Simulation summary

compound & system & method & electron affinity [eV] \\
\hline
GaAs & film with its surfaces parallel to the (110) planes, thickness of about 10 Å, with substitution of the outermost As by Sb & DFT-r2SCAN & 4.1 \\